Within PET-OMat-S (machine-learned potential), monoclinic CoPdNi2Si8 (Cm, No. 8) (at 1.5 GPa) is found to have a cell volume per atom of 14 Å^3/atom. Within PBE, trigonal InAlSb2 (P3m1, No. 156) (-1.2% biaxial strain in the (0001) plane) is found to have a cell length a of 4.477 Å, a unit cell dimension c of 7.509 Å, a density of 4.908 g/cc, a mean nearest-neighbour (NN) spacing of 2.731 Å, a distance from aluminum to the closest atom in its first coordination shell of 2.699 Å and a distance from Al to its farthest first-shell neighbor of 2.724 Å.